Calculations on the reaction [C4H9S]* + RuCpEt(CO)2 → [C4H9S]Ru(C5H5)Et(CO)* + CO (RuCpEt(CO)2 = dicarbonyl(cyclopentadienyl)(ethyl)ruthenium) at a full inhibitor layer of butanethiol (bound by BuSH → C4H9S* + ½ H2; 5.7 per nm²), less one molecule per cell, on bare Ru(0001) slab (supercell area of 1.57 nm²) with optB88-vdW//r2SCAN+rVV10 (remark: not checked against measurements; from a constrained structure, not a true saddle) yield a ΔETS (vs. separated reactants) of 2.04 eV and an activation energy Ea referenced to the adsorbed state of 2.85 eV.
With rev-vdW-DF2 on r2SCAN+rVV10 geometries, we obtain for the reaction Al-O + H2O → Al-OH + H-O of one molecule with one Al-O bond in Al2O3 in the amorphous state (one bond chosen as representative, 1.95 Å long, coordination 5 O at the attacked Al and 3 Al at the leaving O, angles to the bond at that O 98° and 121°) (remark: barely checked against measurements; a learned potential made the glass; other bonds change too; probably about 0.2 eV too low, to judge by coupled cluster on molecules; the search is unsure in glasses with a metal; includes a lasting rearrangement of the glass) an E(TS) − E(free molecule) − E(empty glass) of 2.48 eV.